DFT results

compound, space group, case, theory, remark, result
rhombohedral SrAl, R-3m, "(11-20) facet, thickness t = 8.9 Å", HSE, -, average DOS within approximately ±0.2 eV of the Fermi level 0.776 states/eV per atom
tetragonal YRh4Ge2, P42/mnm, "(001) facet, thickness t = 9.6 Å", HSE, -, average DOS within approximately ±0.2 eV of the Fermi level 0.669 states/eV per atom
HfTi3C2N2, P4mm, "(110) surface, 4.4 Å film", r2SCAN+SOC, -, average DOS within approximately ±0.2 eV of the Fermi level 0.340 states/eV per atom
hexagonal UCuGa, P63/mmc, -, GGA-PBEsol, -, average DOS within approximately ±0.2 eV of the Fermi level 1.373 states/eV per atom; electron spin polarization in an energy window around EF 44.11 %; largest atomic spin magnetic moment 1.957 μ_B
hexagonal Mg4Pd2GaAl, P-6m2, "(11-20) facet, thickness t = 8.8 Å", GGA-PBEsol, doubtful, average DOS within approximately ±0.2 eV of the Fermi level 0.523 states/eV per atom
Sc6In2N, Fm-3m, "(111) surface, 20.6 Å film", GGA-PBEsol, -, average DOS within approximately ±0.2 eV of the Fermi level 1.007 states/eV per atom
hexagonal Sc4GaC2Bi, P-6m2, "(11-20) facet, thickness t = 6.7 Å", GGA-PBEsol, -, average DOS within approximately ±0.2 eV of the Fermi level 0.381 states/eV per atom
trigonal CuZnTe2, P3m1, -, GGA-PBEsol, -, average DOS within approximately ±0.2 eV of the Fermi level 0.475 states/eV per atom; mean Fermi velocity ⟨vF⟩ 4.869 10⁵ m/s
Ti2NiAu, P4mm, "(110) surface, 11.1 Å film", HISS, -, average DOS within approximately ±0.2 eV of the Fermi level 0.494 states/eV per atom
orthorhombic Pt3In2Sb, Cmcm, "(010) facet, thickness t = 7.1 Å", HSE, -, average DOS within approximately ±0.2 eV of the Fermi level 0.253 states/eV per atom
ScGa, Cmcm, "(100) surface, 7.9 Å film", r²SCAN, -, average DOS within approximately ±0.2 eV of the Fermi level 0.991 states/eV per atom
trigonal Sc3Rh2, P-3m1, "(0001) facet, thickness t = 5.5 Å", LDA, -, average DOS within approximately ±0.2 eV of the Fermi level 0.689 states/eV per atom
Sc3NiAl3Si2, -, "(10-10)-oriented film, about 11 Å thick, orientation given in the ordered crystal's axes, with titanium in place of the outermost scandium", HSE, -, average DOS within approximately ±0.2 eV of the Fermi level 0.371 states/eV per atom
trigonal AuInSb, P3m1, "(11-20) facet, thickness t = 8.1 Å", r²SCAN, -, average DOS within approximately ±0.2 eV of the Fermi level 0.498 states/eV per atom
Co2Pt, C2/m, "(100) surface, 15.4 Å film", r²SCAN, -, average DOS within approximately ±0.2 eV of the Fermi level 0.837 states/eV per atom; electron spin polarization in an energy window around EF -70.70 %; largest atomic spin magnetic moment 2.181 μ_B
tetragonal Fe4Pd4Ni, I4/mmm, "(001) facet, thickness t = 3.6 Å", HISS, "doubtful: the run may have ended in a false, metastable or unconverged electronic or spin state", average DOS within approximately ±0.2 eV of the Fermi level 0.184 states/eV per atom; electron spin polarization in an energy window around EF -7.99 %
cubic Hf2MnRh, Fm-3m, "(110) facet, thickness t = 4.5 Å", HSE, -, average DOS within approximately ±0.2 eV of the Fermi level 0.582 states/eV per atom; electron spin polarization in an energy window around EF -26.35 %; largest atomic spin magnetic moment 3.855 μ_B
tetragonal Pd8Cu, I4/mmm, "(110) facet, thickness t = 5.8 Å", HISS, -, average DOS within approximately ±0.2 eV of the Fermi level 0.469 states/eV per atom
monoclinic Ni3GeSi2, P21/m, "(100) facet, thickness t = 11.4 Å", HSE, -, average DOS within approximately ±0.2 eV of the Fermi level 0.251 states/eV per atom
orthorhombic LaAu2, Imma, "(110) facet, thickness t = 5.9 Å", r²SCAN, -, average DOS within approximately ±0.2 eV of the Fermi level 0.771 states/eV per atom
tetragonal YScGa, P4/nmm, "(100) facet, thickness t = 8.5 Å", GGA-PBEsol, -, average DOS within approximately ±0.2 eV of the Fermi level 1.425 states/eV per atom
Au3Cu2, I4/mmm, "(110) surface, 4.0 Å film", GGA-PBEsol, doubtful, average DOS within approximately ±0.2 eV of the Fermi level 0.336 states/eV per atom
tetragonal V2WRh, P4/mmm, "(110) facet, thickness t = 4.3 Å", LDA, -, average DOS within approximately ±0.2 eV of the Fermi level 1.009 states/eV per atom
tetragonal Y3Rh2In, P4/mmm, -, LDA, -, average DOS within approximately ±0.2 eV of the Fermi level 0.570 states/eV per atom
Y2ScRh3, -, "(010)-oriented film, t_film ≈ 14 Å, surface ∥ parent {110}_cubic, outermost Rh → Pt", HISS+SOC, doubtful, average DOS within approximately ±0.2 eV of the Fermi level 0.354 states/eV per atom
NiSeS, R-3m, "sheet, 1 layer", r2SCAN+D3(BJ), -, average DOS within approximately ±0.2 eV of the Fermi level 0.416 states/eV per atom
YRh3P, I4mm, "(100) surface, 7.9 Å film", vdW-DF-C09, -, average DOS within approximately ±0.2 eV of the Fermi level 0.586 states/eV per atom
orthorhombic ZrPdIn2, Cmcm, "(001) facet, thickness t = 13.9 Å", r2SCAN-L, -, average DOS within approximately ±0.2 eV of the Fermi level 0.608 states/eV per atom
rhombohedral Sc2Au4ZnGa, R-3m, -, r2SCAN+SOC, -, average DOS within approximately ±0.2 eV of the Fermi level 0.422 states/eV per atom
InAuZrTe3, -, "(010)-oriented film, about 8 Å thick, orientation given in the ordered crystal's axes, with thallium in place of the outermost indium", GGA-PBEsol, -, average DOS within approximately ±0.2 eV of the Fermi level 0.142 states/eV per atom
rhombohedral Ir4Ni, R-3m, "(0001) facet, thickness t = 10.7 Å", r²SCAN, -, average DOS within approximately ±0.2 eV of the Fermi level 1.496 states/eV per atom
orthorhombic Ru3Rh, Imm2, "(100) facet, thickness t = 5.4 Å", HSEsol, -, average DOS within approximately ±0.2 eV of the Fermi level 0.893 states/eV per atom